First-principles data

- A15 V3Pt (Pm-3n), cadmium-on-platinum substitution (Cd_Pt), 1 out of 8: DFT-PBEsol density of states within about 0.4 eV of the Fermi level 1.214 states/eV per atom
- rhombohedral Hf2RuAl3 (R-3m), neutral aluminum-on-hafnium antisite defect (AlHf), calculated in a cell of 24 atoms: rev-vdW-DF2 density of states within about 0.4 eV of the Fermi level 0.728 states/eV per atom
- tetragonal HfTa2N (P4/nmm), tin-on-hafnium substitution (SnHf), 1 out of 8: HISS density of states within about 0.4 eV of the Fermi level 0.460 states/eV per atom
- Ti2WIn (P4/mmm), neutral W vacancy, 32-atom cell: vdW-DF3-opt1 density of states within about 0.4 eV of the Fermi level 0.748 states/eV per atom
- monoclinic Sc5TiAs6 (C2/m): DFT-PBEsol density of states within about 0.4 eV of the Fermi level 0.302 states/eV per atom
- monoclinic CaPdAs2 (P2_1/m): DFT (LDA) density of states within about 0.4 eV of the Fermi level 0.350 states/eV per atom
- tetragonal Mg3Pt12Au (P4/mmm), lithium-on-magnesium substitution (LiMg) (site 1 of 2), 1 out of 6: hybrid DFT (HSE06) density of states within about 0.4 eV of the Fermi level 0.626 states/eV per atom
- Y2MnIr4Si3 (P-4m2), La substituting for Y, 1 in 8: BEEF-vdW (remark: not the ground state) density of states within about 0.4 eV of the Fermi level 0.579 states/eV per atom, spin polarisation near the Fermi level -10.36 %, net spin moment of the cell 12.48 μB, largest spin moment on one atom 3.164 μB
- orthorhombic Ru2NiCuAl4 (Pmmm): r²SCAN-L density of states within about 0.4 eV of the Fermi level 0.295 states/eV per atom
- α-Ti (P6_3/mmc), substitutional copper dopant (CuTi), 1 out of 36: DFT-PBEsol density of states within about 0.4 eV of the Fermi level 1.260 states/eV per atom
- trigonal ordered W0.5Mo0.5Ru3 (P-3m1): SG4 density of states within about 0.4 eV of the Fermi level 1.002 states/eV per atom
- monoclinic AgInSn (P2/m): optB88-vdW density of states within about 0.4 eV of the Fermi level 0.380 states/eV per atom
- monoclinic Hf2Co3Si4 (P2_1/c): r²SCAN-L density of states within about 0.4 eV of the Fermi level 0.467 states/eV per atom
- rhombohedral LaIr2PdAl4 (R-3m), cadmium-on-aluminum substitution (CdAl) (13-fold site), 1 out of 16: hybrid DFT (HSE06) density of states within about 0.4 eV of the Fermi level 0.300 states/eV per atom
- YbCo2 (Fd-3m): DFT-PBEsol (remark: doubtful) density of states within about 0.4 eV of the Fermi level 2.657 states/eV per atom
- Ti3ZnC2 MAX phase, neutral vacant titanium site (VTi) (6-fold site), calculated in a cell of 48 atoms: SOGGA density of states within about 0.4 eV of the Fermi level 0.589 states/eV per atom
- NbRhNi2 (P4/mmm): mBEEF density of states within about 0.4 eV of the Fermi level 0.611 states/eV per atom
- tetragonal Ti12AgZn3 (P4/mmm), copper-on-zinc substitution (CuZn) (site 2 of 2), 1 out of 6: hybrid DFT (HSE06) density of states within about 0.4 eV of the Fermi level 0.909 states/eV per atom
- tetragonal Sr5Si2As (I4/mcm), neutral vacant strontium site (VSr) (8-fold site), calculated in a cell of 32 atoms: hybrid DFT (HSE06) density of states within about 0.4 eV of the Fermi level 0.291 states/eV per atom
- orthorhombic WTiV2O8 (Cmmm), tantalum-on-vanadium substitution (Ta_V), 1 out of 4: DFT (r2SCAN) density of states within about 0.4 eV of the Fermi level 0.268 states/eV per atom, largest spin moment on one atom 1.782 μB
- tetragonal Zr2Pd2Ag2InAl (P-4m2), neutral aluminum-on-indium antisite defect (AlIn), calculated in a cell of 32 atoms: hybrid DFT (HSE06) density of states within about 0.4 eV of the Fermi level 0.331 states/eV per atom
- orthorhombic V15W (Cmmm), titanium-on-vanadium substitution (Ti_V) (site 4 of 7), x_Ti = 6.67%: hybrid DFT (HSE06) (remark: doubtful: it relaxed to a cell whose proportions differ from the given one's by over 8%) density of states within about 0.4 eV of the Fermi level 1.062 states/eV per atom
- orthorhombic GeSiC3 (Imm2), boron-on-carbon substitution (BC) (next to 3 C), 1 out of 30: DFT-PBEsol (remark: doubtful: it relaxed to a cell whose proportions differ from the given one's by over 8%) density of states within about 0.4 eV of the Fermi level 0.099 states/eV per atom
- tetragonal NiAl2O4 (I4_1/amd): AM05+U (remark: doubtful: the cells may be in different spin or electronic states, so their differences needn't come from the stated change) density of states within about 0.4 eV of the Fermi level 0.431 states/eV per atom